Formula, Case, Functional, Remark, "Integrated IR absorption intensity per cell, polarised along the surface normal [km/mol]"
α-cristobalite SiO2(101) slab bearing 4.9 OCH3 per square nanometer of surface, "band of the O-C stretch of CH3 bonded to O (mixed with the Si-O stretch of O bonded to C and Si; 8 modes per cell), 1.6 nm² cell", PBEsol, not checked against measurements, 170